aqueous GeH(GeH₃)₂-H + NH₂O⁻ reaction (Ge–H scission in a cluster model of Ge), plus 3 explicit H2O, etchant conc. 1 M, proceeding associatively
functional: B3LYP-D4/C-PCM
remark: this method missed its lab check; ωB97M-V's barriers for Ge and SiGe are far above those from measured etch rates
Gibbs energy rise at 25 °C (between the two points that set ωB97M-V's barrier): 122.6 kJ/mol

Ge-Se bond breaking by HF(aq) in GeSe modeled as a GeH₂(OH)-SeGeH₃ cluster, plus 3 explicit H2O, etchant conc. 1 M, proceeding associatively
functional: B3LYP-D4/C-PCM
remark: this method missed its lab check
Gibbs energy rise at 25 °C (between the two points that set ωB97M-V's barrier): 75.7 kJ/mol

aqueous oxidation of the Si-H bond of Si(OSiH₃)(SiH₃)₂-H (a cluster model of silicon's native oxide) by ClO⁻, stepwise oxidation mechanism, 3 additional explicit waters, etchant concentration 1 mol/L
functional: B3LYP-D4/C-PCM
remark: this method missed its lab check; only the oxidant's O transfer was searched, and its Cl transfer may be much faster
Gibbs energy rise at 25 °C (between the two points that set ωB97M-V's barrier): 61.0 kJ/mol

the aqueous cleavage of the Si-Si bond of SiH(OSiH3)(SiH3)-SiH3 (a cluster model of silicon's native oxide) by OH⁻ with N(CH3)4⁺, 3 further explicit waters, etchant at 1 mol/L, its parts already together, associative path
functional: B3LYP-D4/C-PCM
remark: this method missed its lab check; rough, as its top isn't a saddle
Gibbs energy rise at 25 °C (between the two points that set ωB97M-V's barrier): 26.3 kJ/mol

aqueous reaction of water with the SiO₂ model cluster Si(OSiH₃)(OH)₂-OSiH₃ that breaks the Si–O bond, no extra explicit H2O, [etchant] = 1 M, associative mechanism
functional: B3LYP-D4/C-PCM
remark: this method missed its lab check
Gibbs energy rise at 25 °C (between the two points that set ωB97M-V's barrier): 156.9 kJ/mol

reaction in which H₂O₂ oxidises the Ge–Ge bond of the germanium model fragment Ge(OH)₂F-GeH₃ in an aqueous medium, stepwise oxidation mechanism, 3 additional explicit waters, etchant concentration 1 mol/L
functional: B3LYP-D4/C-PCM
remark: this method missed its lab check; ωB97M-V's barriers for Ge and SiGe are far above those from measured etch rates
Gibbs energy rise at 25 °C (between the two points that set ωB97M-V's barrier): 95.4 kJ/mol

aqueous Si–Ge oxidation reaction between H₂O₂ and the SiH₂(GeH₃)–GeH₃ molecular cluster model of SiGe, stepwise oxidation mechanism, 2 additional explicit waters, etchant concentration 1 mol/L
functional: B3LYP-D4/C-PCM
remark: this method missed its lab check; ωB97M-V's barriers for Ge and SiGe are far above those from measured etch rates
Gibbs energy rise at 25 °C (between the two points that set ωB97M-V's barrier): 123.6 kJ/mol

the aqueous cleavage of the Si-O bond of Si(OSiH3)(CH3)2-OSiH3 (a cluster model of a low-k organosilicate) by HF with HCl, 3 further explicit waters, etchant at 1 mol/L, its parts already together, associative path
functional: B3LYP-D4/C-PCM
remark: this method missed its lab check
Gibbs energy rise at 25 °C (between the two points that set ωB97M-V's barrier): 88.3 kJ/mol